Computed values

* ScAl7N8 (Cm), +3% shear strain between [100] and [001]: DFT (PBEsol) electron effective mass m* 0.31 m_e
* Na4SnS4 (P-421c, tetragonal), +2% strain along the [110] axis, no transverse cell relaxation: DFT (r2SCAN) calculated minimum vertical band gap 2.552 eV
* CaGa2HfO6 (R-3, rhombohedral), under an applied pressure of 3 GPa: DFT (PBEsol) average volume per atom 13 Å³/atom
* CuCoAl2 (P4/mmm, tetragonal): PET-OMat-S (machine-learned potential) formation energy -0.4 eV/atom
* cubic LaAlO3 (Pm-3m, cubic), -2% (111) biaxial strain: HSE06@PBE calculated band gap Eg 5.2 eV; vs experimental value: unstrained LaAlO3 (perovskite, R-3c): band gap 5.6 eV
* ScBiFe2O6 (R3), +1.5% biaxial strain in the (0001) plane: PET-OMat-S (machine-learned potential) average volume per atom 12 Å³/atom
* CdZnTe2 (P-4m2): GW (G0W0@PBE) calculated band gap Eg 1.7 eV
* Al2PAs (P-4m2, tetragonal), at the lattice parameters of Ga2PAs: DFT (PBEsol) ⟨dNN⟩ 2.395 Å, average distance from the Al site to its 4 nearest neighbors 2.402 Å